Simulation summary

HgSnSe$_{2}$ (R3m), two-dimensional crystal, 1-layer by DFT (LDA) (remark: doubtful) -> E$_{vac}$ − E$_{CBM}$ 4.68 eV
Ga$_{5}$P$_{4}$Sb(010) surface (Cm), 7.9 Å thick film by HSE12 -> E$_{vac}$ − E$_{CBM}$ 3.75 eV